Within optB88-vdW, ordered Sr$_{2}$ZnSb$_{0.5}$As$_{0.5}$Bi in Cm (remark: doubtful: it includes the strain energy of another functional's geometry) is found to have an energy of mixing from Sr2ZnAsBi and Sr2ZnSbBi in the Cmc21 structure of 3.910 meV/atom.